DFT results

We ran GGA-PBEsol on In2NP (space group R3m) and found that its near-Fermi-level density of states (DOS, window half-width ≈ 0.2 eV) is 0.131 states/eV per atom. When FeNi (space group P4/mmm) (same cell size and shape as FePd) is calculated with GGA-PBEsol, the near-Fermi-level density of states (DOS, window half-width ≈ 0.2 eV) is 0.854 states/eV per atom, the Fermi velocity averaged over the Fermi surface is 3.746 10⁵ m/s, the DOS spin polarization near E_F is -56.36 % and the maximum spin magnetic moment on a single atom is 2.845 μ_B. In experiments on unstrained Fe0.5Ni0.5 (alloy, Fm-3m), the ordered moment is 2.6 μB (for Fe, neutron diffraction and magnetometry). When TiGe (space group P6_3/mmc) (starting from the NiAs-type structure) is calculated with DFT-LDA (remark: doubtful), the near-Fermi-level density of states (DOS, window half-width ≈ 0.2 eV) is 0.472 states/eV per atom. When NiCo2Si (space group Fm-3m) is calculated with GGA-PBEsol, the near-Fermi-level density of states (DOS, window half-width ≈ 0.2 eV) is 1.333 states/eV per atom, the Fermi velocity averaged over the Fermi surface is 2.084 10⁵ m/s, the DOS spin polarization near E_F is -54.24 % and the maximum spin magnetic moment on a single atom is 0.804 μ_B. When Pd3Cu (space group Cmmm) ((001) plane strained biaxially by +1.6%) is calculated with PW91, the near-Fermi-level density of states (DOS, window half-width ≈ 0.2 eV) is 1.093 states/eV per atom and the Fermi velocity averaged over the Fermi surface is 3.396 10⁵ m/s. When Ti2Co3Al3 (space group P-4m2) ((001) plane strained biaxially by -1.5%) is calculated with GGA-PBE, the near-Fermi-level density of states (DOS, window half-width ≈ 0.2 eV) is 0.990 states/eV per atom, the ΔE vs. the undeformed cell is 4.277 meV/atom and the mean biaxial stress (tension positive) is -3.327 GPa. When Nb2CN (space group R-3m) is calculated with GGA-PBE, the near-Fermi-level density of states (DOS, window half-width ≈ 0.2 eV) is 0.435 states/eV per atom. We ran DFT-LDA on C15 Laves phase BaPd2 (space group Fd-3m) (+2.4% biaxial strain in (001), no Poisson relaxation) (remark: doubtful) and found that its near-Fermi-level density of states (DOS, window half-width ≈ 0.2 eV) is 0.252 states/eV per atom. We ran GGA-PBEsol on Be5Pd (space group F-43m) ((110) plane strained biaxially by +1%) and found that its near-Fermi-level density of states (DOS, window half-width ≈ 0.2 eV) is 0.150 states/eV per atom. We ran BLYP on Hf4Zr3Mn (space group Pmm2) (shear strain of +2.25% between the [001] and [010] directions) and found that its near-Fermi-level density of states (DOS, window half-width ≈ 0.2 eV) is 1.007 states/eV per atom, its DOS spin polarization near E_F is 6.64 % and its maximum spin magnetic moment on a single atom is 3.284 μ_B. We ran GGA-PBEsol on Ta2Nb2VN5 (space group Imm2) (at 6 GPa) and found that its near-Fermi-level density of states (DOS, window half-width ≈ 0.2 eV) is 0.428 states/eV per atom. We ran GGA-PBE on TiNbCo4 (space group F-43m) and found that its near-Fermi-level density of states (DOS, window half-width ≈ 0.2 eV) is 1.502 states/eV per atom.